The reaction [C6H6N]* + TaCl5 → Cl* + [C6H6N]TaCl4* at a full inhibitor layer of aniline (bound by aniline → C6H6N* + ½ H2; 2.7 per nm²) on clean (110) surface of tungsten (1.48 nm² supercell) was studied in r2SCAN+rVV10 (remark: an unconfirmed saddle), where its partial charge of the reacting W atom at the transition state from Bader analysis equals 0.29 e, its partial charge of the reacting N atom at the transition state from Bader analysis equals -1.27 e, its partial charge of the reacting Ta atom at the transition state from Bader analysis equals 2.38 e and its partial charge of the reacting Cl atom at the transition state from Bader analysis equals -0.67 e.